First-principles data

Crystal; Space group; System; Method; Frequency of the lowest Γ-point optical mode (negative values denote imaginary frequencies) [cm⁻¹]
YCo₂P₂; I4/mmm, tetragonal; -; HSE; 172.3
LaHgS2; Pmma; -; N12; -184.7
Na₂PtSe₂; Cmc2₁, orthorhombic; -; HSE; 19.02
PtPbSeTe; Pmn2₁, orthorhombic; -; r2SCAN+rVV10; 34.36
Zn₃AsI₃; Pm, monoclinic; -; PET-OMAD-S (machine-learned potential); 29.60
InAlSb₂; R3m, rhombohedral; -; PET-OMAD-S (machine-learned potential); 31.58
MgTe; R3̄m, rhombohedral; -1% [112̄0] uniaxial strain; vdW-DF; 60.29
La₃CuGe₃; Imm2, orthorhombic; -1% biaxial strain parallel to (001); MACE-MPA-0 (machine-learned potential); 45.47
Co₂Si; P6₃/mmc, hexagonal; -; r²SCAN; 54.77
Li₂LaAlO₄; I4̄2m, tetragonal; -; MACE-MPA-0 (machine-learned potential); 153.3
LuRhPtAu; Pmmm, orthorhombic; lattice parameters set to ScRhPtAu values; GGA-PBEsol; 116.1
Mg₂Cd₃Se₃Te₂; R3m, rhombohedral; -; GGA-PBEsol; 22.05
MnAgZnIn; P4mm, tetragonal; -; HISS; 78.29
YAu₂Al; Fm3̄m, cubic; lattice parameters set to YAu₂In values; DFT-LDA; 56.40
BaH₂CdO₂Cl₂; P3m1, trigonal; -; HSE; 37.44
P₂SSe₂; C2/m, monoclinic; lattice parameters set to As₂SSe₂ values; rVV10; -122.3